HSE06 hybrid DFT run on Sc(SO4)Br in P4/nmm finished: theoretical direct gap Eg^dir = 5.30 eV
r2SCAN meta-GGA run on Lu2MnFeO6 in P2_1/c finished: theoretical direct gap Eg^dir = 0.40 eV
HSE06 hybrid DFT run on Cd2ZnTe3 in R3m finished: theoretical direct gap Eg^dir = 1.55 eV
r2SCAN meta-GGA run on GdAcO3 in Pnma finished: theoretical direct gap Eg^dir = 4.70 eV
HSE06 hybrid DFT run on ordered Sn0.5Ge0.5F4 in Cmmm finished: theoretical direct gap Eg^dir = 5.98 eV
HSE06 hybrid DFT run on matlockite-type PbIF finished: theoretical direct gap Eg^dir = 3.19 eV, crystallographic density Dx = 6.70 g/cm3, decomposition energy (negative if stable) = 12 meV atom⁻¹
DFT (PBE) run on Er2HfO4Br2 in Ccce (remark: 4f levels left out) finished: theoretical direct gap Eg^dir = 4.48 eV
r2SCAN+U run on LiMn(CO3)2 in P2/c finished: theoretical direct gap Eg^dir = 1.30 eV